Simulation summary

## CuPt-type In$_{0.5}$Ga$_{0.5}$As
SevenNet-0+D3(BJ) (machine-learned potential) results
second-order elastic constant C$_{44}$: 15.29 GPa